Calculations on Sn on Zn's site with added H near the interface of amorphous Al2O3 on ZnO(11-20) (2.3 Å into the ZnO from interface 1) with r2SCAN meta-GGA (remark: one site in one model; one charge is only metastable; the same calculation in HSE06 missed its lab check) yield an energy of the +3/+2 transition level relative to the valence-band edge of ZnO of 1.79 eV and an energy of the +3/+1 transition level relative to the valence-band edge of ZnO of 1.31 eV. With r2SCAN meta-GGA, we obtain for the 12 O atoms (those within 4 Å of the defect) at an O vacancy (charge 0; the missing O was bonded to 2 In and 2 Ga; nearest metals Ga at 1.6 Å, In at 1.8 Å, In at 2.5 Å, Ga at 2.8 Å and Zn at 2.9 Å) in a-InGaZnO (In:Ga:Zn = 2:3:1) (remark: not checked against measurements; a learned potential made the glass) an average defect-induced change in the initial-state O 1s binding energy of the same atoms of 0.28 eV. Calculations on single H atom on free-standing 1H-WS₂ (monolayer), two S vacancies, one per face, at the shortest possible distance with rev-vdW-DF2 on r2SCAN+rVV10 geometries (remark: barely checked against measurements) yield an adsorption energy at the most favorable site (isolated-atom reference, positive if exothermic) of 2.51 eV, a ΔE relative to ½ H₂, deepest site of -0.09 eV and a deepest-site energy referenced to an adatom on the defect-free sheet of -1.97 eV. Calculations on Si–C bond scission in Si(OSiH₃)(OH)₂–CH₃ (low-k SiCOH cluster model) by HF together with H₃O⁺ in water (3 further explicit waters, etchant at 1 mol/L, its parts already together, associative path) with LC-ωPBE-D3(BJ)/SMD//B3LYP-D4 (remark: this method missed its lab check) yield a Gibbs free energy of the reactant complex relative to the separated reactants at 25 °C of 25.8 kJ/mol, a Gibbs free energy of the first transition state (Si-F bond formation and H transfer) relative to the separated reactants at 25 °C of 51.1 kJ/mol, a free energy ΔG of the reaction intermediate referenced to infinitely separated reactants (adduct, 25 °C) of 29.9 kJ/mol, a Gibbs free energy change from the separate reactants to transition state 2 (Si–C bond rupture with 2 H transfers) at 25 °C of 161.3 kJ/mol and a ΔG of the product complex vs. separated reactants (25 °C) of -76.4 kJ/mol. With r2SCAN ΔSCF on r2SCAN+rVV10 geometries, we obtain for a surface Ta atom (bonded to 5 N, and to N of the adsorbate; 0.5 Å below the adsorbate-free surface's top heavy atom; one of 3 alike) beside intact adsorbed benzotriazole on TaN(100) (cubic, clean, distorted) (coverage 0.65 per nm²) (remark: its lab check passed, but had no case like this; the thin slab distorts; the surface is metastable, as it has a lower form; the slab is probably too thin, so it may be 0.4 eV off; its calibration, in a metal, may not carry over) a Ta 4f7/2 core-level binding energy (CLBE, Fermi-level reference, aligned to one measured peak) of 23.94 eV. With DFT (PBEsol), we obtain for Ta diffusion along the coincidence interface of Ru(0001) with Si-terminated 3C-SiC(111) (matched at 4:3 surface cells, rotated by 30°, SiC strained by 1.4% and 1.4%) (remark: the same calculation in r2SCAN missed its lab check; an idealized interface) a Ta_Ru–V_Ru pair migration barrier along [2-1-10] of 2.71 eV and a Ta_Ru–V_Ru pair migration barrier along [01-10] of 2.71 eV. Calculations on the reaction 1/2 [ScI3]2(g) + 4 SiCl4(g) + 7/2 H2(g) → ScSi(s) + 3 SiCl3I(g) + 7 HCl(g) with CCSD(T) with measured sublimation enthalpies and rev-vdW-DF2's formation energy of the solid yield a ΔH_298K for the reaction of 6.77 eV. Calculations on an interstitial Mn atom in monoclinic B₄C (space group Cm) (in the growth that favours it most, with chemical potentials relative to the elements of -0.91 eV for Mn) with r2SCAN with HSE06 band edges (remark: a lower state may be missing; not checked against measurements) yield a charge-state +2 formation energy (E_F at the VB maximum) of 2.02 eV, a charge-state +1 formation energy (E_F at the VB maximum) of 3.16 eV, a charge-state 0 formation energy (E_F at the VB maximum) of 4.97 eV, a charge-state -1 formation energy (E_F at the VB maximum) of 7.73 eV, a charge-state -2 formation energy (E_F at the VB maximum) of 11.09 eV and a charge-state -3 formation energy (E_F at the VB maximum) of 15.13 eV.